First-principles data

CdGeP2 (cadmium germanium diphosphide) [R3m, #160], In-for-Ge substitution, substituted fraction x = 1/7 / PET-OMat-S (machine-learned potential) / substitution energy E_sub: -0.48 eV
HfNiGeSi [P2_1/m, #11] / PBEsol / enthalpy of formation: -0.46 eV atom⁻¹
YScInN3 [I4mm, #107], C-for-N substitution (next to 4 In, 1 Sc and 1 Y), substituted fraction x = 1/15 / r2SCAN / cell parameter a: 3.325 Å / lattice parameter c: 14.22 Å / mean distance between the dopant and its 6 nearest neighbours: 2.384 Å / relative change in mean atomic volume: 0.964 %
Au (gold) [Fm-3m, #225] / PET-OMat-S (machine-learned potential) / arithmetic mean of the Voigt and Reuss shear moduli: 2.76 GPa / VRH Young's modulus: 8.22 GPa / elastic stiffness c11: 132.7 GPa / elastic stiffness c12: 130.8 GPa / elastic stiffness c44: 5.35 GPa; vs experiment: shear modulus = 27.5 GPa, Young's modulus = 78.5 GPa (fcc), C11 = 189 GPa (fcc), C12 = 157 GPa (fcc, single crystal, 298 K), C44 = 40 GPa (single crystal)